Simulation summary

Within DFT-LDA, Hf2CuAg in Cmm2, No. 35 (remark: doubtful: it includes the strain energy of another functional's geometry) is found to have an excess enthalpy over a mechanical mixture of P4/nmm HfCu and P4/nmm HfAg of 18.86 meV atom⁻¹.